diamond-cubic germanium (Fd-3m), S_{Ge}, charge +1, 1 unpaired electron; HSE06 (remark: from a small supercell, whose images affect the defect strongly); distance from S to Ge (the nearest Ge): 2.52 Å; stretching force constant between S and Ge (the nearest Ge): 2.0 eV/Å²; distance from S to Ge (the 2nd to 4th nearest Ge): 2.52 Å; stretching force constant between S and Ge (the 2nd to 4th nearest Ge): 0.9 eV/Å²